According to DFT (LDA), an In3Se2S2(110) slab (C2/m) (14.8 Å film) has a calculated smallest direct gap of 0.411 eV.